Calculated properties

| compound | space group | system | functional | remark | result |
|---|---|---|---|---|---|
| CoCrS$_{2}$Br$_{2}$ | - | atomically thin sheet, -1% uniaxial strain along the shortest lattice vector | MACE-MPA-0 (machine-learned potential) | - | E$_{strain}$ 0.697 meV per atom; in-plane uniaxial stress (+ tensile, − compressive) -0.857 N/m |
| PdAl$_{2}$ | Fm$\bar{3}$m | -1.5% (110) biaxial strain, out-of-plane dimension fixed | MEAM (force field) | - | E$_{strain}$ 5.108 meV per atom; mean in-plane stress σ$_{∥}$ (positive = tensile) -3.614 GPa |
| BiO2 | C2/c | +3% biaxial strain in the (001) plane | DFT (PBEsol) | - | E$_{strain}$ 11.50 meV per atom; mean in-plane stress σ$_{∥}$ (positive = tensile) 4.416 GPa |
| KO | Cmce | -0.75% uniaxial strain along [100] | DFT (PBEsol) | - | E$_{strain}$ 0.229 meV per atom; longitudinal stress in uniaxial tension (+) or compression (−) -0.413 GPa |
| AgCu3Zn4 | P4/mmm | -0.75% uniaxial strain along [001] | r2SCAN+D3(BJ) | doubtful: the k-mesh, or the interpolation on it, may be too coarse | E$_{strain}$ 0.174 meV per atom; longitudinal stress in uniaxial tension (+) or compression (−) -0.672 GPa |
| Ti$_{5}$Pb$_{3}$ | P6$_{3}$/mcm | +2.4% uniaxial strain parallel to [0001] | PET-OMat-S (machine-learned potential) | - | E$_{strain}$ 5.426 meV per atom; longitudinal stress in uniaxial tension (+) or compression (−) 3.571 GPa |
| hexagonal ZnTiO$_{3}$ | - | +3% (0001) biaxial strain, out-of-plane dimension fixed | DFT (PBEsol) | - | E$_{strain}$ 26.50 meV per atom; mean in-plane stress σ$_{∥}$ (positive = tensile) 13.30 GPa |
| Ir$_{2}$CuAl$_{4}$ | R$\bar{3}$m | ε$_{biax}$ = +0.5% in the (0001) plane | PET-OMAD-S (machine-learned potential) | - | E$_{strain}$ 0.680 meV per atom; mean in-plane stress σ$_{∥}$ (positive = tensile) 1.521 GPa |